r2SCAN meta-GGA predicts that a carbon atom occupying a nitrogen lattice site (next to 2 Hf and 4 Zr) in hafnium zirconium nitride (Hf₃ZrN₄) (P4/mmm) (1 in 16) has an electronic DOS in a window of about ±0.4 eV centered on the Fermi energy of 0.290 states/eV per atom.
PW91 gives a nitrogen atom occupying a carbon lattice site (site 4 of 4) in NbSi₃C₄ (P3m1) (25% N) an electronic DOS in a window of about ±0.4 eV centered on the Fermi energy of 0.218 states/eV per atom.